First-principles data

compound & symmetry & case & theory & remark & result & observed \\
\hline
Al1 F6 Rh1 & R-3, No. 148 & - & HISS & - & volume 11.6 Å³/atom & - \\
AgCuSb & F-43m & - & LDA & - & volume 18.6 Å³/atom & - \\
N1 Ru2 & Pnnm, No. 58 & - & r2SCAN+SOC & - & calculated E$_{g}$ 0.00 eV & - \\
CuAu-I ordered InGaAs$_{2}$ & P-4m2, No. 115 & +3% [001] uniaxial strain & PET-OMat-S+D3(BJ) (machine-learned potential) & - & lowest zone-center optical phonon frequency (negative if imaginary) 50.36 cm⁻¹; average κ$_{L}$ at 300 K 16.50 W/(m·K); κ$_{L}$ perpendicular to c at 300 K 16.58 W/(m·K); κ$_{L}$,c(300 K) 16.32 W/(m·K); mean phonon thermal conductivity κ$_{ph}$ at 300 K, excluding phonon-isotope scattering 16.57 W/(m·K) & unstrained In0.5Ga0.5As (alloy, F-43m): thermal conductivity 0.05 W/(cm K) (polycrystal, lattice part, minimum of the alloy series) \\
Ge3 In2 O12 Rb2 Si1 & P1, No. 1 & - & r2SCAN+D3(BJ) & - & calculated E$_{g}$ 3.30 eV & - \\
Mo1 Se3 Te1 W1 & P3m1, No. 156 & - & rVV10 & without LO-TO splitting & ω$_{max}$(Γ) 307 cm⁻¹ & - \\
Li1 Ta2 & P2$_{1}$/m, No. 11 & pressurized to 10 GPa & r2SCAN & - & volume 16.0 Å³/atom & - \\
Co3 Cu8 Ni1 & P-3m1, No. 164 & - & HSE06 & - & average DOS within approximately ±0.4 eV of the Fermi level 0.269 states/eV per atom; spin polarization P close to the Fermi level -15.78 %; largest atomic spin magnetic moment 2.204 μ_B & - \\
Ca1 Ni1 Rh1 Si2 & I-4m2, No. 119 & +2.4% [110] uniaxial strain & PBEsol & - & lowest zone-center optical phonon frequency (negative if imaginary) 172.4 cm⁻¹ & - \\
Cd5 Pt1 & P-62m, No. 189 & using the PtAg$_{5}$ cell parameters & r2SCAN & - & ρλ along the c-axis 9.660 10⁻¹⁶ Ω m² & - \\
hexagonal diamond Si & - & - & LDA & - & lowest zone-center optical phonon frequency (negative if imaginary) 93.98 cm⁻¹ & - \\
Ga3AlSbAs3 & Pm & - & HSE06 & doubtful: it includes the strain energy of another functional's geometry & alloy formation enthalpy from the Pm parent compounds Ga$_{3}$AlAs$_{4}$ and Ga$_{3}$AlSb$_{4}$ 17.13 meV atom⁻¹ & - \\
Ag7 Sn1 & Fm-3m, No. 225 & +1.5% isotropic strain within the (111) plane & r2SCAN & - & cell parameter a 8.370 Å; mass per unit volume 9.903 g/cm3; mean nearest-neighbor separation 2.933 Å; min. Ag–1NN distance 2.933 Å; first-shell Ag bond distance (max.) 2.985 Å; out-of-plane strain ε$_{⊥}$ for the (111) orientation -1.135 % & - \\
Br4 Cs1 Cu2 Li1 & I222, No. 23 & -1% [100] uniaxial strain & r2SCAN & - & cell parameter a 6.608 Å; unit cell dimension b 8.512 Å; lattice constant c 9.168 Å; mass per unit volume 3.777 g/cm3; mean nearest-neighbor separation 2.477 Å; min. Li–1NN distance 2.547 Å & - \\
Al5 As1 Bi2 P2 & I-4m2, No. 119 & - & HSE06 & - & volume 25.1 Å³/atom & - \\
Ge2NiF6 & P-3 & - & r2SCAN+rVV10 & - & CBM effective mass 2.46 mₑ & - \\